Computed values

silicon nitride wet-etch step in which water, aided by NH3, cleaves the Si-N bond of the model cluster Si(NH2)F2-NHSiH3 in aqueous solution, with 3 extra explicit water molecules and 1 M etchant, via an associative route by LC-ωPBE-D3(BJ)/SMD//B3LYP-D4 (remark: this method missed its lab check; the change with temperature is unreliable; ωB97M-V's Si-N barriers are far below those from measured etch rates) => log10 of the Eyring rate per bond in s⁻¹ (80 °C, 1 mol/L of etchant) 5.0